[DFT-LDA] CrGeO4 [I41md], (100) surface, 9.3 Å film: magnetic moment = 0.33 μB per atom
[HSE06 hybrid DFT] ZnVO3 [Pnma], (001) surface, 5.0 Å film: magnetic moment = 0.20 μB per atom
[BEEF-vdW] CrFe2PtPd2 [No. 12]: magnetic moment = 1.52 μB per atom
[r2SCAN meta-GGA] Hf2Co6B [Fm-3m], (111) surface, 12.9 Å film: magnetic moment = 0.47 μB per atom